crystal	space group	theory	result
hexagonal RhYP	P6̄m2	r²SCAN	mean Bader atomic volume of yttrium 14.6 Å³; mean Bader atomic volume of rhodium 21.0 Å³; mean Bader atomic volume of phosphorus 20.0 Å³
NdPd2Si2	I4/mmm	r²SCAN	Nd 5d orbital occupancy per atom 2.2; DOS-weighted average of E − E_F over occupied Nd 5d states -2.52 eV; Pd 4d orbital occupancy per atom 9.3; DOS-weighted average of E − E_F over occupied Pd 4d states -3.77 eV; Si 3p orbital occupancy per atom 2.9; DOS-weighted average of E − E_F over occupied Si 3p states -3.40 eV